Q: What does SG4 give for the (10-10) Ca3NiIn3Ge2 surface (space group P-62m, No. 189) (18.9 Å thick)?
A: The density of states within about 0.2 eV of the Fermi energy is 0.478 states/eV per atom.

Task: estimate the HSE06 result for the (110) Fe3RhCo2 surface (space group P4/mmm, No. 123) (6.0 Å thick).
Answer: calculated band gap 0.00 eV

Q: What does WC give for VPd12Ag3 (space group P4/mmm, No. 123)?
A: The density of states within about 0.4 eV of the Fermi energy is 1.001 states/eV per atom.

Q: What does PBEsol give for Ir2CoZn (space group P4mm, No. 99)?
A: The calculated band gap is 0.00 eV.

Q: What does HSE06 give for Li substituting for Cu in L11 PtCu (space group R-3m) (1 in 16)?
A: The density of states within about 0.4 eV of the Fermi energy is 0.292 states/eV per atom.

Q: What does PBEsol give for the (100) WVO4 surface (space group Pmn21, No. 31) (4.2 Å thick) (remark: doubtful)?
A: The surface energy γ is 1.56 J m-2.

Q: What does PBEsol give for a neutral Ge-on-Mo antisite defect in MoGeO4 (space group I41md, No. 109) (simulation box of 24 atoms)?
A: The density of states within about 0.4 eV of the Fermi energy is 0.323 states/eV per atom, the DOS spin polarization near E_F is 5.00 %, the total magnetization of the cell is 3.346 μB and the highest spin moment of any atom is 0.970 μB.

Task: estimate the HSE06 result for the (100) YbNi2Si2 surface (space group I4/mmm, No. 139) (3.9 Å thick).
Answer: calculated band gap 0.00 eV

Q: What does PBEsol give for the (001) Hf2Mo2C3 surface (space group C2/m, No. 12) (5.2 Å thick)?
A: The density of states within about 0.2 eV of the Fermi energy is 0.695 states/eV per atom.

Task: estimate the HSE06 result for Ru2PtNiAl4 (space group P4mm, No. 99).
Answer: density of states within about 0.2 eV of the Fermi energy 0.251 states/eV per atom

Q: What does r²SCAN+SOC give for the neutral Se vacancy (site 1 of 3) in Hg3Se2Te (space group Pmm2, No. 25) (simulation box of 24 atoms)?
A: The calculated highest occupied to lowest unoccupied eigenvalue gap is 0.104 eV.

Task: estimate the PBEsol result for Rh substituting for Co (next to 2 Co, 4 Fe and 6 Pd) in Fe2Co3Pd3 (space group P-4m2) (1 in 12).
Answer: density of states within about 0.4 eV of the Fermi energy 0.865 states/eV per atom, DOS spin polarization near E_F -49.69 %, total magnetization of the cell 46.65 μB and highest spin moment of any atom 3.078 μB

Task: estimate the DSH result for InAl5As6 (space group P1, No. 1).
Answer: calculated maximum gap around the Fermi energy 2.207 eV and calculated highest occupied to lowest unoccupied eigenvalue gap 2.207 eV

Q: What does r²SCAN give for Ca3Ir2B (space group C2/c, No. 15)?
A: The cell length a is 9.291 angstrom, the b-axis length is 8.399 angstrom and the lattice parameter c is 6.920 angstrom.

Task: estimate the r²SCAN result for the (100) PuRu2Si2 surface (space group I4/mmm, No. 139) (4.1 Å thick).
Answer: magnetic moment per atom 0.95 Bohr magnetons per atom

Q: What does PET-OMat-S (machine-learned potential) give for Zn incorporated on the Mn sublattice in MnAu3Cu4 (space group Pmma, No. 51) (1/4 substitution)?
A: The substitution energy is -0.43 eV.

Q: What does B3LYP give for MgCrP2O7 (space group C2, No. 5)?
A: The calculated maximum gap around the Fermi energy is 4.181 eV, the calculated highest occupied to lowest unoccupied eigenvalue gap is 4.181 eV and the highest spin moment of any atom is 3.392 μB.

Task: estimate the SCAN+rVV10 result for the (10-10) Y3Pd2Ga3Ge surface (space group P-62m, No. 189) (6.4 Å thick).
Answer: density of states within about 0.2 eV of the Fermi energy 0.613 states/eV per atom

Q: What does HSE06 give for Ag4In2SbAsSe8 (space group Cm, No. 8)?
A: The average nearest-neighbor distance around Sb (CN = 4) is 2.749 angstrom and the average nearest-neighbor distance around As (CN = 4) is 2.618 angstrom.

Task: estimate the HSE12+SOC result for Ta5MoIr6 (space group Cm, No. 8) (middle pair).
Answer: density of states within about 0.4 eV of the Fermi energy 0.496 states/eV per atom

Q: What does SCAN+rVV10 give for the (001) surface of Ta2WGe6 (space group C222) (20.1 Å film)?
A: The vacuum work function is 4.41 eV.

Q: What does vdW-DF3-opt2 give for the (101) surface of AgAlSe2 (space group P42/m) (17.2 Å film)?
A: The ionization potential is 6.09 eV.

Task: estimate the PBEsol result for Cu incorporated on the Au sublattice in HfAuIn (space group P-6m2, No. 187) (1/12 substitution) (remark: doubtful).
Answer: density of states within about 0.4 eV of the Fermi energy 0.484 states/eV per atom

Q: What does PBEsol give for the (11-20) PrAlH6 surface (space group R-3m, No. 166) (12.6 Å thick)?
A: The surface energy γ is 0.58 J m-2.